MgCr2O5 in Cmcm was studied in DFT (PBEsol), where its average volume per atom equals 12.3 Å^3/atom.
β-Al2TiO5 was studied in PET-OMat-S (machine-learned potential), where its average volume per atom equals 10.5 Å^3/atom.